First-principles data

We ran RPBE-D3//r2SCAN+rVV10 on N2O adsorbed on fluorinated rutile SnO2(110), with 4.7 terminal F and 4.7 bridging F per nm² (coverage 0.78 per nm², intact) (remark: not checked against measurements; depends on the slab's thickness) and found that its adsorption energy (negative if bound) is -0.19 eV.
We ran r2SCAN+rVV10 on the band of the Si-O stretch of OH bonded to Si (mixed with the bend of OH bonded to Si; motion of the slab's own bonds; the lower in wavenumber of 2 such; one mode per cell) at the reacting site before the step Ga-O-H* + HfCl4 → Ga-O-HfCl3* + HCl (earlier: GaMe3 binds at O-H and loses Me as CH4, then H2O replaces the grafted group's Me with OH, releasing CH4 (twice)) on α-cristobalite SiO2(101) with 4.9 single silanols per nm² (1.6 nm² cell) (remark: not checked against measurements) and found that its infrared intensity (per cell, field normal to the surface) is 34 km/mol.
We ran DFT-r2SCAN on a nitrogen vacancy defect complexed with calcium at the aluminum position in AlN (charge +2, atom: Ca with 4 N at 2.21 to 2.86 Å, part of the defect) and found that its Bader charge of Ca (ground state) is 1.41 e.
When the reaction C2H6* → 2 CH3* on Mo/Si-terminated tetragonal MoSi2(110) is calculated with RPBE//rev-vdW-DF2 (remark: not checked against measurements), the reaction energy (each species adsorbed separately) is 0.82 eV.
We ran DD-r2SCAN on magnesium at the gallium position complexed with lithium at the gallium position in GaN (total spin moment of 1 μB in the 0 charge state and 2 μB in the -1 charge state, with a metastable structure in the 0 charge state) (remark: may be a broken-symmetry spin state) and found that its transition level above valence band (0/-1) is 0.65 eV and its transition level below conduction band (0/-1) is 3.04 eV.
We ran DFT-r2SCAN on an extra Ni atom in silicon-rich hydrogenated amorphous silicon nitride (SiN:H) with 13% H (charge 0, mean over cells' lowest sites) (remark: the glass is a bond-switching model) and found that its net spin moment is 0.0 μB.
We ran r2SCAN with HSE06 band edges on gold in an interstitial position in cubic ordered Mg0.25Zn0.75Se (space group P-43m) (ordered alloy, under the most favorable growth conditions for the defect, Δμ_Au = 0 eV relative to the elemental phase) (remark: a lower state may be missing; not checked against measurements) and found that its formation energy with Fermi level at valence band top (charge +2) is 1.03 eV, its formation energy with Fermi level at valence band top (charge +1) is 0.46 eV, its formation energy with Fermi level at valence band top (charge 0) is 2.98 eV, its formation energy with Fermi level at valence band top (charge -1) is 5.30 eV and its formation energy with Fermi level in mid gap is 1.78 eV.
When ruthenium substituting for nickel at the coincidence interface of NiAl(110) with body-centered cubic tantalum (110) (solute coverage 1 atom per 0.70 nm², 2:3 coincidence cell, 0° rotation, Ta strained 0.1% and 0.1%) is calculated with RPBE (remark: the same calculation in r2SCAN missed its lab check; an idealized interface, with no sites tried inside the Ta; the conductor would break within itself first), the Rice-Wang change in the work of separation per solute atom (negative if embrittling) (solute on the Ta fracture surface) is 0.98 eV.
We ran RPBE on rescaled r2SCAN geometries on a free-standing 4.28 nm thick (010) film of TiSi2 (space group Cmcm) (31 atomic layers, both faces Si-terminated and cut 1.99 Å above the next Ti layer) (remark: this method missed its lab check on elements' work functions) and found that its work function is 5.04 eV.
When Br on O's site in monoclinic HfO2 (space group P21/c) (charge 0, spin 1/2, on the O site with 3 Hf at a mean 2.08 Å, about C1 symmetry, nucleus: Hf with 7 O at 2.04 to 2.28 Å, 3.05 Å from the atom with the most spin) is calculated with r2SCAN on HSE06 geometries, the net spin on the atom (in its Voronoi cell) is 0.173 electrons.
We ran HSE06 + a hydrogenic model with r2SCAN's band mass on lithium in an interstitial position in cubic ordered Ga0.875Al0.125As (space group F-43m) (ordered alloy) (remark: a lower state may be missing; spin-orbit coupling matters here, and is left out; this method missed its lab check) and found that its transition level above valence band (+1/0) is 1.48 eV and its transition level below conduction band (+1/0) is 0.00 eV.
When an O atom (bonded to 3 In; 2.92 Å from the defect) at an O vacancy holding one H (charge +1; as H on metal; the missing O was bonded to 3 Ga; nearest metals Ga at 1.7 Å, Ga at 1.9 Å, Ga at 2.2 Å, In at 3.2 Å and Ga at 3.7 Å) in amorphous InGaO_x (In/Ga = 1/2) is calculated with DFT-r2SCAN (remark: such values missed their lab check; a learned potential made the glass; includes a lasting rearrangement of the glass), the quadrupole coupling C_Q of ¹⁷O is 5.55 MHz and the field-gradient asymmetry η is 0.72.
When an I atom (bonded to 4 Cu of the surface; one of 2 alike) of reacted SiH2I2 (split into SiH2 (on Cu) and 2 × I (on Cu)) on bare (100)-oriented copper surface (0.99 nm⁻² coverage) is calculated with RPBE ΔSCF on r2SCAN+rVV10 geometries (remark: not checked against measurements; other products may be lower), the core-level I 3d5/2 binding-energy shift (relative to I bonded to Si in gaseous SiH2I2, after adding the adsorbate-free surface's work function) is -2.55 eV.
When Y on Al's site next to Zn on Al's site in alpha-Al2O3 (space group R-3c) (in its lowest form at each charge) is calculated with DFT-r2SCAN (remark: not checked against measurements), the lowest principal value of the elastic dipole (positive if it expands the crystal) (charge -1, Fermi level at the valence band top) is 19.6 eV, the middle principal value of the elastic dipole (positive if it expands the crystal) (charge -1, Fermi level at the valence band top) is 34.7 eV and the highest principal value of the elastic dipole (positive if it expands the crystal) (charge -1, Fermi level at the valence band top) is 39.2 eV.
When an O atom (bonded to 1 Ga and 2 Zn; 3.72 Å from the defect) at interstitial H (charge -1; as H on metal; nearest metals Ga at 1.6 Å, Ga at 2.0 Å, Ga at 2.9 Å, In at 3.0 Å and Zn at 3.3 Å) in amorphous In-Ga-Zn oxide (In:Ga:Zn = 1:3:6) is calculated with DFT-r2SCAN (remark: not checked against measurements; a learned potential made the glass; usually not the lowest form at this charge; without the cell's charged background, about 0.2 eV higher per unit of positive charge; with the core hole its sign may differ), the initial-state O 1s binding-energy shift (relative to its element's mean in the defect-free film) is -0.01 eV and the initial-state O 1s binding-energy shift (relative to the same atom without the defect) is 0.11 eV.
We ran r2SCAN on HSE06 geometries on Sr on Hf's site next to W on Hf's site in HfZrO4 (space group Pc) (polar orthorhombic phase, Hf and Zr in alternate (001) planes, charge +1, spin 1/2, about C1 symmetry, nucleus: O with 1 O at 2.08 Å, 2 Zr at 2.20 to 2.33 Å and 2 Hf at 2.21 to 2.24 Å, 2.08 Å from the atom with the most spin) (remark: this charge is never the stable one; in a test radical the isotropic part was over 25% off the all-electron value) and found that its isotropic ¹⁷O hyperfine coupling a is -86.3 MHz and its axial ¹⁷O hyperfine coupling b (A∥ = a + 2b) is -58.1 MHz.